Formula; Symmetry; System; Theory; Remark; Highest-frequency Γ mode without LO–TO splitting [cm⁻¹]; experiment
HfZrMoIr; P4mm; -; hybrid DFT (HSE06); without LO-TO splitting; 223; -
ordered InP₀.₂As₀.₂Sb₀.₆; Imm2; -; PET-OMAD-S (machine-learned potential); without LO-TO splitting; 280; -
Nb2Pt3; Immm; -; DFT-PBEsol; without LO-TO splitting; 220; -
SrBePH; P3m1; -; DFT-PBEsol; without LO-TO splitting; 1418; -
SrPdH₆; R-3m; -; DFT-PBEsol; without LO-TO splitting; 1973; -
yttrium orthoniobate (YNbO₄); P2/c; -; SOGGA; without LO-TO splitting; 797; YNbO4 (M fergusonite (monoclinic), C2/c): highest zone-centre phonon 815 cm⁻¹ (powder, Raman-active modes only, Raman spectroscopy)
YZr₃; P-6m2; -; DFT-PBEsol; without LO-TO splitting; 165; -
Y2ZnCo3; R-3m; -; PET-OMat-S (machine-learned potential); without LO-TO splitting; 253; -
YLuCu₂Te₄; P2/m; -; DFT (r2SCAN); without LO-TO splitting; 176; -
LuAgSSe; R-3m; +3% biaxial strain in the (11-20) plane; DFT (r2SCAN); without LO-TO splitting; 306; -
ordered Mg₀.₂₅Zn₀.₇₅S; Amm2; -; DFT (r2SCAN); without LO-TO splitting; 375; -
TiGaSi; Cmcm; +0.8% uniaxial strain along [010]; DFT-PBEsol; without LO-TO splitting; 400; -